crystal; space group; theory; alloy formation enthalpy from the Fm-3m parent compounds Li2Po and Li2Te [meV per atom]
Li4 Po1 Te1; P4/mmm; HSE06 hybrid DFT; 2.027